{"formula": "PdNO2F6", "sg": "Cmmm, no. 65", "case": "at 1.5 GPa", "xc": "rVV10", "remark": "without LO-TO splitting", "top zone-centre optical mode [cm⁻¹]": 2312}
{"formula": "RbNaTeI6", "sg": "P312, no. 149", "xc": "PBEsol+D4", "calculated band-gap energy [eV]": 1.87}